Simulation summary

According to PBEsol on r2SCAN geometries, palladium diffusion by exchange with a vacancy in NiSi<sub>2</sub> in Fm-3m (on the Si sublattice, in a pair with one Si vacancy) (remark: not checked against measurements; a lower, disordered structure isn't counted; may not be converged with the cell's size) has an impurity–vacancy binding energy (positive if attractive) of -0.31 eV.
According to r2SCAN with half a core hole, an O atom (neighbours In at 2.06 Å (which has 6 O), In at 2.11 Å (5 O), In at 2.13 Å (7 O)) in amorphous In-Ga oxide (In:Ga = 2:1) (defect-free, quenched sample 3, 1 eV broadening, energy scale calibrated to ZnO's measured peak) (remark: such values missed their lab check; a learned potential made the glass) has an E<sub>onset</sub> (O K-edge, σ = 0.25 Mb) of 530.96 eV, an O K-edge XAS centroid (528–548 eV) of 538.59 eV, a 1st peak energy in O K-XANES (of 2 peaks) of 533.0 eV and an O K-edge XAS peak position (peak 2 of 2) of 539.1 eV.
At the PBEsol ΔSCF on r2SCAN+rVV10 geometries level, a surface Hf atom (bonded to 5 O and F, and to O of the adsorbate; 3.3 Å below the adsorbate-free surface's top heavy atom) beside intact adsorbed acetylacetone (enol) on amorphous HfO2 with 6.7 F per nm² (coverage 0.84 per nm²) (remark: its lab check passed, but had no case like this; one small patch, and a learned potential made the glass; the surface is metastable, as it has a lower form; its calibration, in a metal, may not carry over; less sure for a transition metal in a compound) shows a Hf 4f7/2 binding energy (referenced to the vacuum level of the adsorbate-free surface, calibrated to one measured line) of 22.19 eV.
According to optB88-vdW//rev-vdW-DF2, the reaction CH3CH2I* → CH2CH2I* + H* on Rh(111) precovered with 1.3 hfac per nm² (1.57 nm² cell, hfac: hexafluoroacetylacetonate) (remark: the same calculation in rev-vdW-DF2 missed its lab check on clean surfaces' barriers; an adsorbed state may be short-lived; further bonds break past the saddle) has a reverse activation energy relative to the separately adsorbed products of 0.63 eV.